Task: estimate the BEEF-vdW result for AlNaSe2 (space group #164).
Answer: lowest optical-branch frequency at the BZ center (negative for an imaginary mode) 75.66 cm^-1

Q: What does PBEsol+SOC give for Ba2LuO6Zr (space group #12)?
A: The electronic DOS in a window of about ±0.2 eV centered on the Fermi energy is 1.025 states/eV per atom.

Task: estimate the DFT (PBEsol) result for CoPTi2 (space group #38).
Answer: V/N 13.4 Å³/atom

Task: estimate the DFT (PBEsol) result for C4Si3Ti (space group #156) (+1.6% axial strain in the [0001] direction).
Answer: calculated minimum direct band gap 1.278 eV